DFT results

ferroelectric orthorhombic hafnium dioxide, vacancy–Ti defect pair (V_O–Ti_Hf) by HSE06 => binding energy (positive if they attract) (Ti_Hf(0) + v_O(+2) → Ti_Hf–v_O(+2)) 0.68 eV, binding energy (positive if they attract) (Ti_Hf(-1) + v_O(+2) → Ti_Hf–v_O(+1)) 1.02 eV, binding energy (positive if they attract) (Ti_Hf(-1) + v_O(0) → Ti_Hf–v_O(-1)) 0.20 eV, binding energy (positive if they attract) (Ti_Hf(-2) + v_O(0) → Ti_Hf–v_O(-2)) 0.24 eV, binding energy (positive if they attract) (Ti_Hf(-2) + v_O(-2) → Ti_Hf–v_O(-4)) -0.10 eV
α-aluminium oxide (space group R-3c, #167), F–C defect pair (F_O–C_Al) by PBE0 (remark: C_Al–F_O(-4) can rearrange into a lower defect; C_Al–F_O(-4) has rearranged away from the named sites; C_Al–F_O(-4) may not be converged; C_Al–F_O can rearrange into a lower defect; the host may rearrange around C_Al(-3)) => binding energy (positive if they attract) (C_Al(-3) + F_O(-1) → C_Al–F_O(-4)) 5.59 eV